Simulation summary

## monoclinic TiSn$_2$Se$_6$ (space group C2/m)
rVV10 results
compression modulus: 36 GPa

## NbWRuNi (space group P-1)
r²SCAN results
unit-cell edge length a: 3.796 Å
b lattice parameter: 3.853 Å
unit-cell edge length c: 3.922 Å
density: 12.64 g cm⁻³
average distance from each atom to its closest neighbor: 2.704 Å
average distance d$_{avg}$ from W to the 12 nearest atoms: 2.728 Å

## Na2Pt (space group Fm-3m)
MACE-MPA-0+D3(BJ) (machine-learned potential) results
volume: 24.8 Å3/atom

## tetragonal In$_2$AlAsSb$_2$ (space group I$\bar{4}$m2), (001) plane strained biaxially by +1.5%
r²SCAN results
volume: 31.4 Å3/atom

## trigonal Hf$_2$NbC$_3$ (space group P$\bar{3}$m1), uniaxial [0001] strain of +1.6%, laterally clamped
HSE results
remark: without LO-TO splitting
highest Γ-point phonon frequency: 655 1/cm

## rhombohedral B$_4$PAsSb$_2$ (space group R3m), uniaxial [11$\bar{2}$0] strain of +1%, laterally clamped
HSE results
average distance from each atom to its closest neighbor: 2.074 Å
d$_{min}$(Sb–first shell): 2.186 Å
longest Sb–neighbour distance in the first coordination sphere: 2.281 Å

## tetragonal CaMgZn$_2$Al (space group I$\bar{4}$m2)
r²SCAN results
remark: without LO-TO splitting
highest Γ-point phonon frequency: 272 1/cm

## CsRbSe (space group P4/nmm)
MS-B86bl results
volume: 46.8 Å3/atom

## tetragonal CaWS$_4$ (space group I4$_1$/a)
GGA-PBEsol results
volume: 23.3 Å3/atom

## trigonal Mg$_3$STe$_2$ (space group P$\bar{3}$m1), (10$\bar{1}$0) plane strained biaxially by +2%, remaining dimensions unchanged
HSE results
calculated band gap: 0.96 eV

## rhombohedral BaPdSn$_2$ (space group R$\bar{3}$m)
LDA results
density of states within about 0.2 eV of the Fermi energy: 0.371 states/eV per atom
average band velocity magnitude at E$_F$: 6.525 10⁵ m/s

## K2NiF4-type dirubidium manganese tetrafluoride
HSE12 results
remark: not the ground state
net magnetic moment μ: 0.71 μB per atom

## monoclinic Zr$_4$CN$_2$O (space group P2/m)
revTPSS results
remark: doubtful: it includes the strain energy of another functional's geometry
formation energy from the elements: -1.89 eV/atom

## AtCl3 (space group Cmc21)
GGA-PBEsol results
calculated E$_g$^dir: 1.191 eV

## Y2Pt2Sn (space group Immm)
r²SCAN+rVV10 results
volume: 21.7 Å3/atom

## trigonal beryllium monosulfide (space group P$\bar{3}$m1), fixed BeSe cell
SevenNet-l3i5+D3(BJ) (machine-learned potential) results
remark: without LO-TO splitting
highest Γ-point phonon frequency: 573 1/cm

## tetragonal Fe$_7$Ga (space group I4/mmm), (110) plane strained biaxially by -1.5%
r²SCAN+rVV10 results
net magnetic moment μ: 2.21 μB per atom

## monoclinic InAlSe$_2$ (space group C2/c)
SG4 results
calculated band gap: 0.00 eV

## tetragonal HfTiNbZn (space group P4mm)
r²SCAN results
formation energy from the elements: -0.08 eV/atom

## HfSe (space group P63/mmc)
optB86b-vdW results
volume: 19.1 Å3/atom

## tetragonal Ni$_2$PtMn (space group P4/mmm)
HSE results
formation energy from the elements: -0.48 eV/atom

## rhombohedral La$_2$RuSe (space group R$\bar{3}$m)
LDA results
volume: 26.0 Å3/atom

## monoclinic dialuminum trisulfide (space group C2/m)
GGA-PBEsol results
volume: 17.7 Å3/atom

## Ga3AlN3P (space group R3m), -1% biaxial strain in the (0001) plane
r²SCAN results
volume: 13.0 Å3/atom

## trigonal HfTi$_2$SnC$_4$ (space group P3m1)
r²SCAN results
calculated band gap: 1.09 eV

## cubic Bi$_3$InO (space group Pm$\bar{3}$m)
LDA results
volume: 23.9 Å3/atom

## copper, uniaxially strained by +1% along [001]
HSE results
calculated band gap: 0.00 eV
experiment: unstrained Cu (Fm-3m): band gap = 0 eV (a metal, no gap)

## alpha-diplatinum silicide, uniaxial [001] strain of +2%, laterally clamped
MACE-MPA-0 (machine-learned potential) results
remark: without LO-TO splitting
highest Γ-point phonon frequency: 295 1/cm

## tetragonal TaSc$_2$Ru$_3$ (space group P4/mmm)
HSE results
calculated band gap: 0.00 eV

## triclinic Rb$_2$InBiBr$_4$Cl$_2$ (space group P1)
r²SCAN+SOC results
remark: doubtful: it includes the strain energy of another functional's geometry
formation energy from the elements: -1.43 eV/atom

## tetragonal NbV$_2$In (space group P4/mmm)
r²SCAN-L results
density of states within about 0.4 eV of the Fermi energy: 0.885 states/eV per atom
enthalpy of mixing ΔH$_{mix}$ from the P4/mmm end members Nb$_3$In and V$_3$In: 36.07 meV atom⁻¹

## Cd2Sn2P3Sb (space group C2), +1.5% biaxial strain in the (010) plane
r²SCAN results
ΔE vs. the undeformed cell: 2.941 meV atom⁻¹
average in-plane stress (σ$_{xx}$ + σ$_{yy}$)/2 (tensile > 0): 1.117 GPa